Compound & Symmetry & Case & Functional & Result \\
\hline
orthorhombic HI (hydrogen iodide) & Cmc2_1, #36 & at 1 gigapascals & rVV10 & lowest optical-branch frequency at the BZ center (negative for an imaginary mode) 48.36 cm⁻¹ \\
orthorhombic Co2MnGd2 & Immm, #71 & - & r2SCAN & lowest optical-branch frequency at the BZ center (negative for an imaginary mode) 96.72 cm⁻¹ \\
chalcopyrite cadmium germanium phosphide & I-42d, #122 & - & LDA & lowest optical-branch frequency at the BZ center (negative for an imaginary mode) 62.12 cm⁻¹ \\
cubic Ga4ZrSc & F-43m, #216 & - & MACE-MPA-0 (machine-learned potential) & lowest optical-branch frequency at the BZ center (negative for an imaginary mode) 65.92 cm⁻¹ \\
CaRu2P2 & I4/mmm & on the lattice of YbRu2P2 & PET-OMat-S (machine-learned potential) & lowest optical-branch frequency at the BZ center (negative for an imaginary mode) 162.0 cm⁻¹ \\
monoclinic In2CuAgAu2 & C2, #5 & - & HSE06 & lowest optical-branch frequency at the BZ center (negative for an imaginary mode) 31.24 cm⁻¹ \\
HgIn2SeTe3 & P1 & - & PET-OMat-S (machine-learned potential) & lowest optical-branch frequency at the BZ center (negative for an imaginary mode) 36.47 cm⁻¹ \\
monoclinic AlGaSSe2 & Cc, #9 & - & PET-MAD-S 1.6 (machine-learned potential) & lowest optical-branch frequency at the BZ center (negative for an imaginary mode) 67.09 cm⁻¹ \\
Ba3HfTi2O9 & P-3m1 & - & PBEsol & lowest optical-branch frequency at the BZ center (negative for an imaginary mode) -55.95 cm⁻¹; average high-frequency dielectric constant 5.922; directionally averaged long-wavelength refractive index 2.433; birefringence (n_e − n_o) -0.008 \\
MgCdTe2 & P-4m2 & at 1 GPa & PBEsol & lowest optical-branch frequency at the BZ center (negative for an imaginary mode) 39.18 cm⁻¹; lattice thermal conductivity at room temperature, averaged over x, y and z 3.994 W/(m K); κ_L (⊥ c, 300 K) 4.084 W/(m K); c-axis phonon thermal conductivity κ_ph at room temperature 3.813 W/(m K); isotopically pure lattice thermal conductivity κ_pure at room temperature, averaged over x, y and z 4.058 W/(m K) \\
trigonal PbGeTeO6 & P312, #149 & - & SevenNet-0 (machine-learned potential) & lowest optical-branch frequency at the BZ center (negative for an imaginary mode) 68.27 cm⁻¹ \\
cubic AgMg2Sb & Fm-3m, #225 & - & PET-MAD-S 1.6 (machine-learned potential) & lowest optical-branch frequency at the BZ center (negative for an imaginary mode) 50.78 cm⁻¹ \\